Simulation summary

Calculations on the (110) surface of Pu3Al in Pm-3m with r2SCAN meta-GGA yield a vacuum work function of 3.15 eV.
With r2SCAN meta-GGA, we obtain for a (112)-oriented surface of LaCo₂AsN in Cmcm a vacuum work function of 3.42 eV.
With r2SCAN meta-GGA, we obtain for a (107)-oriented surface of Pr₃Pd₄Ge₄ in Immm a vacuum work function of 3.83 eV.
With r2SCAN+rVV10, we obtain for a (102)-oriented surface of In₄As₃S in I4̄2m a vacuum work function of 4.06 eV.
With r2SCAN meta-GGA, we obtain for a (311)-oriented surface of TiCr₂ in Fd3̄m (spin-restricted) a vacuum work function of 4.09 eV.
With r2SCAN+rVV10, we obtain for the (101) surface of Tb5Te6 in C2/m a vacuum work function of 3.39 eV.
Calculations on a (112)-oriented surface of Zr₂Rh₃Pd₃ in Pmmm with r2SCAN meta-GGA yield a vacuum work function of 4.57 eV.
Calculations on a (112̄0)-oriented surface of Ni₂ZnSi₂ in P3̄m1 (spin-restricted) with r2SCAN meta-GGA yield a vacuum work function of 4.91 eV.
Calculations on a (201)-oriented surface of CaCu₄P₂ in P4₂/mnm with r2SCAN meta-GGA yield a vacuum work function of 4.18 eV.
With r2SCAN+rVV10, we obtain for a (101̄1)-oriented surface of 1T-silicon ditelluride a vacuum work function of 5.30 eV.
Calculations on the (401) surface of PrPd2Sn4 in Cmcm with r2SCAN+rVV10 yield a vacuum work function of 4.09 eV.
With r2SCAN meta-GGA, we obtain for a (121)-oriented surface of Ni₄Si in I4/m (spin-restricted) a vacuum work function of 5.12 eV.
Calculations on a (110)-oriented surface of CsCl-type YbPd with r2SCAN meta-GGA yield a vacuum work function of 3.14 eV.
With r2SCAN meta-GGA, we obtain for a (104̄)-oriented surface of Sc₆Te₂S in P2₁/c a vacuum work function of 3.32 eV.
Calculations on a (012)-oriented surface of Hf₂Sn in Pnma with r2SCAN+rVV10 yield a vacuum work function of 4.12 eV.
With r2SCAN meta-GGA, we obtain for a (011̄8)-oriented surface of Hf₃ZrN₄ in R3̄m a vacuum work function of 2.14 eV.
Calculations on a (100)-oriented surface of HfNb₅C₄ in C2/m with r2SCAN meta-GGA yield a vacuum work function of 4.20 eV.
Calculations on a (101̄4)-oriented surface of AgBi₃ in R3̄m with r2SCAN+rVV10 yield a vacuum work function of 4.16 eV.
With r2SCAN meta-GGA, we obtain for a (103)-oriented surface of NaAg₂In₅ in Immm a vacuum work function of 3.98 eV.
With r2SCAN+rVV10, we obtain for a (110)-oriented surface of Hf₂Sb₃Te in Pnnm a vacuum work function of 4.75 eV.
With r2SCAN+rVV10, we obtain for a (0001)-oriented surface of NaSb₂Te₄ in R3̄m a vacuum work function of 5.20 eV.
With r2SCAN meta-GGA, we obtain for a (221)-oriented surface of CsCl-type MnHg a vacuum work function of 4.22 eV.
With r2SCAN meta-GGA, we obtain for a (211)-oriented surface of YPt₂Zn₄ in P4₂/mnm a vacuum work function of 4.17 eV.
With r2SCAN meta-GGA, we obtain for the (112) surface of PrNi2As2 in P4/nmm (no spin) a vacuum work function of 4.01 eV.